First-principles data

compound & symmetry & case & theory & E$_{vac}$ − E$_{F}$ [eV] \\
\hline
MoV(0 1 1) & Cmmm & - & DFT-r2SCAN & 3.90 \\
PaPt$_{3}$(0001) & P6$_{3}$/mmc & - & DFT-r2SCAN & 4.41 \\
AlNi$_{2}$Tb$_{2}$(1 3 1) & Cmmm & ISPIN = 1 & DFT-r2SCAN & 3.54 \\
Ag$_{2}$KTe$_{2}$(1 0 1) & P2$_{1}$/m & - & r²SCAN+rVV10 & 3.85 \\
Co$_{2}$Sc$_{5}$(3 1 2) & C2/c & ISPIN = 1 & DFT-r2SCAN & 3.33 \\
Al$_{3}$Gd$_{2}$(1 0 0) & Fdd2 & - & DFT-r2SCAN & 3.40 \\
Sc3As2Se & P-3m1 & (01-13) surface & r²SCAN+rVV10 & 3.68 \\
Hf$_{5}$NSi$_{3}$(10-11) & P6$_{3}$/mcm & - & DFT-PBEsol & 3.51 \\
BiRhSm(2 1 0) & Pnma & - & DFT-r2SCAN & 3.64 \\
Al$_{8}$IrY$_{2}$(1 0 3) & P4/mmm & - & DFT-r2SCAN & 4.05 \\
NiAs-type AsTi(10-11) & - & - & r²SCAN+rVV10 & 3.23 \\
Fe$_{5}$Th(20-21) & P6/mmm & - & DFT-r2SCAN & 3.65 \\
Ti3Cu4 & I4/mmm & (112) surface & DFT-r2SCAN & 3.97 \\
IrPt$_{2}$(0001) & P-3m1 & - & DFT-r2SCAN & 5.64 \\
BaAg2 & P6/mmm & (10-11) surface & DFT-r2SCAN & 2.76 \\
CaFeGe$_{2}$Mn(1 0 3) & P4/nmm & - & DFT-r2SCAN & 4.06 \\
Al$_{47}$MnSc$_{16}$(1 1 2) & I4/mmm & - & DFT-PBEsol & 3.96 \\
La$_{3}$Pd$_{4}$Sb$_{4}$(0 0 1) & Immm & - & DFT-r2SCAN & 2.99 \\
GeHf$_{3}$(1 1 0) & P4$_{2}$/n & - & DFT-r2SCAN & 3.51 \\
GaLa$_{2}$Rh$_{3}$(11-23) & R-3m & - & DFT-r2SCAN & 3.12 \\
OsRuZr$_{2}$(1 1 1) & Fm-3m & - & DFT-r2SCAN & 3.53 \\
Cr$_{3}$O$_{8}$Zn$_{3}$(0001) & R-3m & - & r²SCAN+rVV10 & 4.02 \\
GaN$_{2}$Ti$_{3}$(10-12) & P6$_{3}$/mmc & - & DFT-r2SCAN & 3.44 \\
ZnHf4N3 & P63/mmc & (10-10) surface & DFT-r2SCAN & 3.14 \\